Crystal & Space group & System & Theory & Total magnetic moment per atom [μ_B/atom] \\
\hline
AlCuN$_2$Rb & P-4m2, no. 115 & +1% biaxial strain in the (001) plane & r²SCAN & 0.19 \\